Simulation summary

According to DFT (r2SCAN), O interstitial migration in osmium (No. 194) (at the top of the highest barrier on the 3D diffusion pathway, 4 Os neighboring O) has a shortest oxygen-osmium distance of 1.88 Å, a distance from O to the nearest ideal Os lattice site of 1.56 Å and a jump length λ of the oxygen atom of 1.59 Å.